DFT results

compound & symmetry & theory & DOS at EF [per eV per atom] \\
\hline
Sr3ZnGe3 & C2/m & r²SCAN & 0.14 \\